Tl2PbW2O8 (space group R-3m) / r2SCAN+rVV10 / theoretical density 8.20 g/cm³ / energy relative to the most stable decomposition products 33 meV per atom / atomisation energy per atom 5.51 eV/atom
Tm2GaGe (space group P21/m) / r2SCAN / theoretical density 9.07 g/cm³ / energy relative to the most stable decomposition products -5 meV per atom / total density of states (TDOS) at EF 0.56 per eV per atom
ordered Mg0.5Zn0.5O (space group R-3m) / r2SCAN+rVV10 / theoretical density 5.36 g/cm³ / energy relative to the most stable decomposition products 38 meV per atom / atomisation energy per atom 4.61 eV/atom
TmBiTe3 (space group R-3m) / r2SCAN+U+rVV10 / theoretical density 7.36 g/cm³ / energy relative to the most stable decomposition products 40 meV per atom